Task: estimate the HSE06-D3(BJ)//r²SCAN+rVV10 result for the reaction [C5H7O2]* + WCl5 → Cl* + [C5H7O2]WCl4 at a full inhibitor layer of acetylacetone (enol) (bound by Hacac + NH2* → C5H7O2* + NH3; 3.4 per nm²) on a-Si3N4 with an areal density of 4.3 per nm² for NH2 and 4.3 per nm² for NH (1.16 nm² periodic slab model) (remark: not checked against measurements; its edge-sharing tetrahedra may be unusually reactive; one patch of a glass that a learned potential made; the slab has a lower form).
Answer: reaction energy (from the separated reactants to the adsorbed products) 0.13 eV and reaction energy (from the separated reactants to the separated products) -0.85 eV

Q: What does optB88-vdW//rev-vdW-DF2 give for the surface reaction Ru(CH2CHCHCH2)(CO)2_ads → Ru(CO)2_ads + CH2CHCHCH2_ads over Ru(0001) (remark: this method puts whole depositions too far uphill)?
A: The reaction energy (each species adsorbed separately) is -0.17 eV.

Task: estimate the r²SCAN+rVV10//rev-vdW-DF2 result for the reaction Mo((CH3)3CN)2* → Mo(CH3C(CH2)(CH3)N)((CH3)3CN)* + H* on Mo(321) (remark: this method puts whole depositions too far uphill).
Answer: reaction energy (each species adsorbed separately) -1.12 eV

Q: What does r²SCAN+rVV10//rev-vdW-DF2 give for Al(CH3)2ClF(ads) → Al(CH3)2Cl(ads) + F(ads) on IrAl(110) with mixed Al/Ir termination (remark: this method puts whole depositions too far uphill)?
A: The reaction energy (each species adsorbed separately) is 0.58 eV.

Q: What does rev-vdW-DF2 give for Rh(CH2CHCH2)2(CH2CHCH)(a) → Rh(CH2CHCH2)2(a) + CH2CHCH(a), RhAl(110), Al/Rh termination (remark: this method puts whole depositions too far uphill)?
A: The reaction energy (each species adsorbed separately) is -0.23 eV.

Q: What does optB88-vdW//rev-vdW-DF2 give for NH2N(ads) → NHN(ads) + H(ads) on TiN(100) with mixed N/Ti termination (remark: not checked against measurements)?
A: The reaction energy (each species adsorbed separately) is 0.19 eV.

Q: What does rev-vdW-DF2 give for the reaction Ru(C6H6)* → Ru* + C6H6* on Ru/Si-terminated CsCl-type RuSi(110) (remark: this method puts whole depositions too far uphill)?
A: The reaction energy (each species adsorbed separately) is 1.65 eV.

Task: estimate the optB88-vdW//rev-vdW-DF2 result for SiClI2(ads) → SiI2(ads) + Cl(ads) on Si-terminated TaSi2(10-12) (remark: not checked against measurements).
Answer: reaction energy (each species adsorbed separately) -0.13 eV

Q: What does r²SCAN+rVV10//rev-vdW-DF2 give for the reaction BH3* → BH2* + H* on Rh(111) precovered with 23.8 B per nm² (1.01 nm² cell) (remark: not checked against measurements; the surface itself rearranges; the layer rearranges into a lower form than its reference; an adsorbed state may be short-lived; the layer has a lower arrangement that the search missed; the slab's lower magnetic state isn't used)?
A: The reaction energy (each species adsorbed separately) is 0.11 eV.

Q: What does r²SCAN+rVV10//rev-vdW-DF2 give for the surface reaction CC(O)CHC(CF2)O_ads → CHC(CF2)O_ads + CCO_ads over Cu(111) (remark: not checked against measurements)?
A: The reaction energy (each species adsorbed separately) is -0.25 eV.

Task: estimate the rev-vdW-DF2 result for the elementary step MoI4* + SiI3* → MoI3* + SiI4* on Si-terminated Mo5Si3(110) (remark: this method puts whole depositions too far uphill).
Answer: reaction energy (each species adsorbed separately) -2.11 eV

Q: What does RPBE//rev-vdW-DF2 give for the surface step WO2Cl2* + SiCl3* → WO2Cl* + SiCl4* on the silicon-terminated (112) face of tetragonal WSi2 (remark: this method puts whole depositions too far uphill)?
A: The reaction energy (each species adsorbed separately) is 0.35 eV.